Simulation summary

Task: estimate the GFN1-xTB (tight binding) result for B6P5N (P-62m) (remark: doubtful: the cell and its end members may not have kept one structure).
Answer: alloy formation enthalpy from the P63/mmc parent compounds BN and BP 138.6 meV per atom